Simulation summary

formula & system & method & remark & result \\
\hline
the aqueous reaction H2O2 + SiH(OH)(AsH2)(SiH3) → H2O + Si(OH)2(AsH2)(SiH3) & undissociated molecules at 1 mol/L in pure water, no explicit solvent & ωB97M-V/C-PCM//B3LYP-D4 & checked against only a few measurements & Gibbs energy of reaction at 25 °C -433.9 kJ/mol \\
tungsten (110) surface, bare before adsorption, with 1.2 × 10¹⁴ Cl atoms/cm² adsorbed & 0.85 nm² cell & r²SCAN+rVV10 & from a provisional projection & mean Cl-W ICOHP (added Cl bonded to 3 W) -2.25 eV; mean Cl-W bond order ICOBI (added Cl bonded to 3 W) 0.31 \\